Computed values

At the r2SCAN+rVV10 level, a freestanding Hf0.5Zr0.5O2 membrane with (100) faces and 6 cation layers, derived from the monoclinic P21/c polymorph (interleaved Hf and Zr planes, top and bottom surfaces each with 2 NH3 adsorbed per 27 Å² cell) (remark: not checked against measurements) shows a surface stress along the cell's 5.21 Å edge (positive if tensile) of -0.48 N/m, a surface stress perpendicular to the cell's 5.21 Å edge (positive if tensile) of 0.32 N/m and a magnitude of the shear surface stress along the cell's 5.21 Å edge of 0.00 N/m.